NdOs2Si2 (space group I4/mmm)
functional: r²SCAN
electrons per atom (filled shells, Nd 5d): 2.2
band centre from the Fermi level (filled shells, Nd 5d): -2.84 eV
electrons per atom (filled shells, Os 5d): 7.2
band centre from the Fermi level (filled shells, Os 5d): -2.64 eV
electrons per atom (filled shells, Si 3p): 2.8
band centre from the Fermi level (filled shells, Si 3p): -3.82 eV

LaIrIn4Ga (space group P4/mmm)
functional: r²SCAN
electrons per atom (filled shells, Ga 4p): 1.9
band centre from the Fermi level (filled shells, Ga 4p): -2.36 eV

potassium metaplumbate (space group Pnma)
functional: r²SCAN
electrons per atom (filled shells, O 2p): 5.0
band centre from the valence band top (filled shells, O 2p): -1.08 eV

C2H5Cl5GaP5 (space group P21/c)
functional: r2SCAN+rVV10
electrons per atom (filled shells, Ga 4s): 0.9
band centre from the valence band top (filled shells, Ga 4s): -8.20 eV
electrons per atom (filled shells, Ga 4p): 1.5
electrons per atom (filled shells, C 2p): 3.4
electrons per atom (filled shells, P 3p): 3.0
electrons per atom (filled shells, H 1s): 0.7

La3AlTiS7 (space group P63)
functional: r²SCAN
electrons per atom (filled shells, La 5d): 1.7
electrons per atom (filled shells, La 4f): 0.2
band centre from the valence band top (filled shells, La 4f): -2.97 eV
electrons per atom (filled shells, Al 3p): 1.5
electrons per atom (filled shells, Ti 3d): 2.8
band centre from the valence band top (filled shells, Ti 3d): -2.04 eV

beryllium monoxide (space group I4/m)
functional: r²SCAN
electrons per atom (filled shells, O 2p): 5.0
band centre from the valence band top (filled shells, O 2p): -2.45 eV

ScPdSb (space group P63mc)
functional: r²SCAN
electrons per atom (filled shells, Sc 3d): 1.8
band centre from the Fermi level (filled shells, Sc 3d): -2.87 eV
electrons per atom (filled shells, Pd 4d): 9.3
band centre from the Fermi level (filled shells, Pd 4d): -4.23 eV
electrons per atom (filled shells, Sb 5s): 1.5
band centre from the Fermi level (filled shells, Sb 5s): -10.81 eV

CrMnIrGa (space group F-43m)
functional: r²SCAN
electrons per atom (filled shells, Cr 3d): 5.1
band centre from the Fermi level (filled shells, Cr 3d): -2.46 eV
electrons per atom (filled shells, Mn 3d): 5.5
band centre from the Fermi level (filled shells, Mn 3d): -2.98 eV
electrons per atom (filled shells, Ir 5d): 8.1
band centre from the Fermi level (filled shells, Ir 5d): -3.24 eV

CaNiZn (space group P63/mmc)
functional: r²SCAN
electrons per atom (filled shells, Ni 3d): 9.2
band centre from the Fermi level (filled shells, Ni 3d): -1.42 eV
electrons per atom (filled shells, Zn 3d): 10
band centre from the Fermi level (filled shells, Zn 3d): -7.33 eV

BaCuInS3 (space group Cmcm)
functional: r²SCAN
electrons per atom (filled shells, In 5p): 1.6
electrons per atom (filled shells, S 3p): 5.0
band centre from the valence band top (filled shells, S 3p): -3.01 eV

La4N2S3 (space group C2/c)
functional: r²SCAN
electrons per atom (filled shells, La 5d): 1.7
band centre from the valence band top (filled shells, La 5d): -2.37 eV
electrons per atom (filled shells, La 4f): 0.2
band centre from the valence band top (filled shells, La 4f): -0.93 eV
electrons per atom (filled shells, N 2p): 3.8
band centre from the valence band top (filled shells, N 2p): -0.88 eV

PtAu14In (space group Amm2)
functional: r²SCAN
electrons per atom (filled shells, In 5p): 2.4
band centre from the Fermi level (filled shells, In 5p): -4.63 eV

KPbMgCl6 (space group P-31c)
functional: r2SCAN+rVV10
electrons per atom (filled shells, K 3p): 6.0
band centre from the valence band top (filled shells, K 3p): -11.99 eV
electrons per atom (filled shells, Pb 6s): 1.7
band centre from the valence band top (filled shells, Pb 6s): -6.72 eV
electrons per atom (filled shells, Pb 6p): 1.4
electrons per atom (filled shells, Cl 3p): 5.6

Cu2Fe3Ti(PO4)6 (space group P1)
functional: r2SCAN+U
electrons per atom (filled shells, Cu 3d): 9.2
band centre from the Fermi level (filled shells, Cu 3d): -3.60 eV
electrons per atom (filled shells, Fe 3d): 5.6
band centre from the Fermi level (filled shells, Fe 3d): -5.77 eV
electrons per atom (filled shells, Ti 3d): 1.9
band centre from the Fermi level (filled shells, Ti 3d): -4.14 eV

Rb2Np3RuO12 (space group P-1)
functional: r2SCAN+U
electrons per atom (filled shells, Ru 4d): 5.7
band centre from the valence band top (filled shells, Ru 4d): -3.90 eV
electrons per atom (filled shells, O 2p): 4.6
band centre from the valence band top (filled shells, O 2p): -3.76 eV

Ra2PtCmO6 (space group Fm-3m)
functional: r²SCAN
electrons per atom (filled shells, Pt 5d): 7.4
band centre from the Fermi level (filled shells, Pt 5d): -4.18 eV
electrons per atom (filled shells, Cm 6d): 1.5
band centre from the Fermi level (filled shells, Cm 6d): -3.60 eV
electrons per atom (filled shells, Cm 5f): 7.0
band centre from the Fermi level (filled shells, Cm 5f): -1.51 eV

Tl3YSb2Te6 (space group C2/m)
functional: r2SCAN+rVV10
electrons per atom (filled shells, Tl 6s): 1.9
band centre from the valence band top (filled shells, Tl 6s): -5.09 eV
electrons per atom (filled shells, Tl 6p): 1.1
electrons per atom (filled shells, Y 4d): 1.8
electrons per atom (filled shells, Sb 5s): 1.9
band centre from the valence band top (filled shells, Sb 5s): -8.80 eV

BiNiO3 (space group R3)
functional: r2SCAN+U
electrons per atom (filled shells, Bi 6s): 1.5
band centre from the valence band top (filled shells, Bi 6s): -9.05 eV
electrons per atom (filled shells, Bi 6p): 1.2
band centre from the valence band top (filled shells, Bi 6p): -4.68 eV
electrons per atom (filled shells, Ni 3d): 8.2
band centre from the valence band top (filled shells, Ni 3d): -3.19 eV

NaAlSi (space group P4/nmm)
functional: r²SCAN
electrons per atom (filled shells, Al 3p): 2.0
band centre from the Fermi level (filled shells, Al 3p): -4.86 eV
electrons per atom (filled shells, Si 3p): 3.4
band centre from the Fermi level (filled shells, Si 3p): -2.55 eV

Ca2Mg3Ag (space group P63/mmc)
functional: r²SCAN
electrons per atom (filled shells, Ag 4d): 9.9
band centre from the Fermi level (filled shells, Ag 4d): -4.88 eV

NaYPuCl6 (space group P-31c)
functional: r2SCAN+U
electrons per atom (filled shells, Y 4d): 1.3
band centre from the valence band top (filled shells, Y 4d): -6.26 eV
electrons per atom (filled shells, Pu 6d): 0.8
band centre from the valence band top (filled shells, Pu 6d): -6.13 eV
electrons per atom (filled shells, Pu 5f): 6.0
band centre from the valence band top (filled shells, Pu 5f): -0.37 eV

Ag7BiF12 (space group R-3)
functional: r²SCAN
electrons per atom (filled shells, F 2p): 5.7
band centre from the Fermi level (filled shells, F 2p): -3.91 eV

Ce5Y3N8 (space group R-3m)
functional: r²SCAN
electrons per atom (filled shells, Ce 5d): 1.6
band centre from the Fermi level (filled shells, Ce 5d): -3.02 eV
electrons per atom (filled shells, Ce 4f): 1.0
band centre from the Fermi level (filled shells, Ce 4f): -1.06 eV
electrons per atom (filled shells, Y 4d): 1.4
band centre from the Fermi level (filled shells, Y 4d): -2.85 eV

Ra2LaPaO6 (space group C2/m)
functional: r²SCAN
electrons per atom (filled shells, La 5d): 1.3
band centre from the valence band top (filled shells, La 5d): -2.20 eV
electrons per atom (filled shells, La 4f): 0.3
band centre from the valence band top (filled shells, La 4f): -1.21 eV
electrons per atom (filled shells, Pa 6d): 1.8
band centre from the valence band top (filled shells, Pa 6d): -2.58 eV

AgBiP2S6 (space group P-1)
functional: r2SCAN+rVV10
electrons per atom (filled shells, Ag 4d): 9.9
band centre from the valence band top (filled shells, Ag 4d): -2.79 eV
electrons per atom (filled shells, Bi 6s): 2.0
band centre from the valence band top (filled shells, Bi 6s): -10.36 eV
electrons per atom (filled shells, Bi 6p): 2.1
electrons per atom (filled shells, P 3p): 2.9

Mg3Ga3Sn (space group Cmmm)
functional: r²SCAN
electrons per atom (filled shells, Sn 5p): 3.3
band centre from the Fermi level (filled shells, Sn 5p): -2.90 eV

Hf9Re4Si (space group P63/mmc)
functional: r²SCAN
electrons per atom (filled shells, Hf 5d): 3.0
band centre from the Fermi level (filled shells, Hf 5d): -2.11 eV
electrons per atom (filled shells, Re 5d): 5.9
band centre from the Fermi level (filled shells, Re 5d): -2.84 eV
electrons per atom (filled shells, Si 3p): 3.2
band centre from the Fermi level (filled shells, Si 3p): -3.26 eV

YNi5Ga7 (space group Imm2)
functional: r²SCAN
electrons per atom (filled shells, Y 4d): 2.3
band centre from the Fermi level (filled shells, Y 4d): -2.96 eV
electrons per atom (filled shells, Ni 3d): 8.9
band centre from the Fermi level (filled shells, Ni 3d): -2.06 eV
electrons per atom (filled shells, Ga 4s): 1.1
band centre from the Fermi level (filled shells, Ga 4s): -6.94 eV

K2Li2NpO4 (space group C2/m)
functional: r2SCAN+U
electrons per atom (filled shells, K 3p): 5.9
band centre from the valence band top (filled shells, K 3p): -14.44 eV
electrons per atom (filled shells, Np 6d): 1.5
band centre from the valence band top (filled shells, Np 6d): -3.85 eV
electrons per atom (filled shells, Np 5f): 3.8
band centre from the valence band top (filled shells, Np 5f): -1.04 eV

Nb5Sb4 (space group I4/m)
functional: r²SCAN
electrons per atom (filled shells, Nb 4d): 4.4
band centre from the Fermi level (filled shells, Nb 4d): -2.10 eV
electrons per atom (filled shells, Sb 5s): 1.5
band centre from the Fermi level (filled shells, Sb 5s): -9.68 eV
electrons per atom (filled shells, Sb 5p): 3.3
band centre from the Fermi level (filled shells, Sb 5p): -3.27 eV

Ba3Bi2MnO9 (space group P-3m1)
functional: r2SCAN+U
electrons per atom (filled shells, Ba 5p): 5.9
band centre from the Fermi level (filled shells, Ba 5p): -11.70 eV
electrons per atom (filled shells, Bi 6s): 1.2
band centre from the Fermi level (filled shells, Bi 6s): -9.04 eV
electrons per atom (filled shells, Bi 6p): 1.2
band centre from the Fermi level (filled shells, Bi 6p): -5.10 eV

CsK2TlBr6 (space group R3)
functional: r2SCAN+rVV10
electrons per atom (filled shells, Tl 6p): 1.4
electrons per atom (filled shells, Br 4p): 5.5
band centre from the valence band top (filled shells, Br 4p): -0.69 eV